First-principles data

When TiGeO4 (F-43m) is calculated with DFT-r2SCAN, the theoretical density is 2.27 g cm⁻³, the E_hull (compound itself excluded from the hull) is 119 meV per atom and the cohesive energy is 5.77 eV per atom.